Simulation summary

Within PBEsol on r²SCAN+rVV10 geometries, a shorted capacitor of monoclinic (P21/c) Hf0.5Zr0.5O2 (001) between Rh(110) electrodes (8 cation planes thick, ordered alloy, clamped to the polar phase's lattice, twofold axis a along the polar phase's long axis, fcc Rh strained to fit the film, abrupt single-domain model) (remark: not checked against measurements) is found to have an out-of-plane electric field in the film (magnitude) of 0.2 MV/cm.

a ferroelectric o-phase (Pca21) Hf0.5Zr0.5O2 (001) layer between two grounded Ti-terminated TiN (111) contacts (8 cation planes thick, ordered alloy, rock-salt TiN strained to fit the film, abrupt single-domain model, polarization counted from cubic fluorite, with Nb in place of all the outermost cations and 1/2 O added for each outermost cation at its top interface, polarized away from the top interface) was studied in TASK on r²SCAN+rVV10 geometries (remark: not checked against measurements; the film became distorted at an interface), where its out-of-plane electric field in the film (negative if it opposes the polarization) equals -8.1 MV/cm.

Within RPBE on r²SCAN+rVV10 geometries, a Pca2_1 ZrO2(111) ferroelectric capacitor with Au(111) electrodes under short-circuit boundary conditions (t_FE = 6 cation layers, Au (fcc) strained to the FE, abrupt interfaces, single domain, P referenced to Fm-3m fluorite) (remark: not checked against measurements; the electrode is strained by up to 6.8%; an electrode reconstructed) is found to have an out-of-plane electric field in the film (negative if it opposes the polarization) of -1.9 MV/cm.

a Pca2_1 Hf0.5Zr0.5O2(111) ferroelectric capacitor with Ir(111) electrodes under short-circuit boundary conditions (6 cation planes thick, ordered alloy, fcc Ir strained to fit the film, abrupt single-domain model, polarization counted from cubic fluorite, with 1 O removed for each outermost cation at its top interface, polarized away from the top interface) was studied in r²SCAN+rVV10 (remark: not checked against measurements), where its out-of-plane electric field in the film (negative if it opposes the polarization) equals 3.9 MV/cm.

the Mo(110)/wz-Al0.67Sc0.33N(0001)/Mo(110) heterostructure under short-circuit conditions (8 cation planes thick, ordered alloy with zigzag chains of the rarer cation, bcc Mo strained to fit the film, single domain, with Mg in place of all the outermost cations at its top interface, polarized toward the top interface) was studied in RPBE on r²SCAN+rVV10 geometries (remark: not checked against measurements; an interface reacted), where its out-of-plane electric field in the film (negative if it opposes the polarization) equals 1.2 MV/cm.

a shorted capacitor of wurtzite Al0.67Sc0.33N (0001) on Pt(111) and under Nb-ended NbN(111) (8 cation planes thick, ordered alloy with zigzag chains of the rarer cation, fcc Pt and rock-salt NbN strained to fit the film, abrupt single-domain model, polarized toward the top interface) was studied in PBEsol on r²SCAN+rVV10 geometries (remark: not checked against measurements; the top electrode is strained by up to 5.0%; a band edge is near the Fermi level in r2SCAN+rVV10, so carriers may spill into the film), where its out-of-plane electric field in the film (negative if it opposes the polarization) equals -7.2 MV/cm.

a short-circuited Mo(110)/Hf0.5Zr0.5O2(001)/Mo(110) capacitor with a polar Pca2_1 film (8 cation planes thick, ordered alloy, bcc Mo strained to fit the film, single domain, polarization counted from cubic fluorite, with Sn in place of all the outermost cations at its top interface, polarized away from the top interface) was studied in LDA on r²SCAN+rVV10 geometries (remark: not checked against measurements; an interface reacted), where its out-of-plane electric field in the film (negative if it opposes the polarization) equals -5.0 MV/cm.

Within RPBE on r²SCAN+rVV10 geometries, the Ru(0001)/w-AlN(0001)/Ru(0001) junction in short circuit (8 cation planes thick, hcp Ru strained to fit the film, abrupt single-domain model, with 1/3 H added for each outermost cation at its top interface, polarized toward the top interface) (remark: not checked against measurements) is found to have an out-of-plane electric field in the film (negative if it opposes the polarization) of 0.8 MV/cm.

Within PBEsol on r²SCAN+rVV10 geometries, the W(110)/wz-Al0.67Sc0.33N(0001)/W(110) heterostructure under short-circuit conditions (8 cation planes thick, ordered alloy with zigzag chains of the rarer cation, bcc W strained to fit the film, abrupt single-domain model, with 1/3 N removed for each outermost cation at its top interface, polarized away from the top interface) (remark: not checked against measurements) is found to have an out-of-plane electric field in the film (negative if it opposes the polarization) of 2.7 MV/cm.

a ferroelectric o-phase (Pca21) Hf0.5Zr0.5O2 (001) layer between two grounded N-terminated ZrN (111) contacts (8-cation-layer ordered-alloy film, NaCl-type ZrN coherently strained to it, single domain, atomically abrupt interfaces, cubic fluorite as the polarization reference) was studied in RPBE on r²SCAN+rVV10 geometries (remark: not checked against measurements; the electrode is strained by up to 6.7%; an electrode reconstructed), where its out-of-plane electric field in the film (negative if it opposes the polarization) equals 2.8 MV/cm.

Within r²SCAN+rVV10, a short-circuited W(110)/Hf0.5Zr0.5O2(001)/W(110) capacitor with a polar Pca2_1 film (8 cation planes thick, ordered alloy, bcc W strained to fit the film, abrupt single-domain model, polarization counted from cubic fluorite, with Ti in place of all the outermost cations at its top interface, polarized toward the top interface) (remark: not checked against measurements) is found to have an out-of-plane electric field in the film (negative if it opposes the polarization) of 3.4 MV/cm.

Within LDA on r²SCAN+rVV10 geometries, a hexagonal wurtzite ZnO(0001) slab between the N-terminated (111) surfaces of two TiN electrodes shorted together (8 cation planes across the film, misfit taken up by straining the rock-salt TiN, single-domain configuration) (remark: not checked against measurements; an electrode reconstructed; an interface reacted; a band edge may be pinned at the Fermi level) is found to have an out-of-plane electric field in the film (negative if it opposes the polarization) of -1.7 MV/cm.

Within PBEsol on r²SCAN+rVV10 geometries, a hexagonal wurtzite ZnO(0001) slab between the V-terminated (111) surfaces of two VN electrodes shorted together (8 cation planes across the film, misfit taken up by straining the rock-salt VN, single-domain configuration) (remark: not checked against measurements; an electrode reconstructed; an interface reacted; carriers spilled into the film in r2SCAN+rVV10, so barriers and fields reflect a pinned band edge, not the interface) is found to have an out-of-plane electric field in the film (negative if it opposes the polarization) of 5.3 MV/cm.

a shorted capacitor of polar (Pca21) HfO2 (001) between Ti-ended TiN(111) electrodes (8 cation planes thick, rock-salt TiN strained to fit the film, abrupt single-domain model, polarization counted from cubic fluorite, with 1/2 O removed and 1/2 N added for each outermost cation at its top interface, polarized away from the top interface) was studied in RPBE on r²SCAN+rVV10 geometries (remark: not checked against measurements), where its out-of-plane electric field in the film (negative if it opposes the polarization) equals -1.5 MV/cm.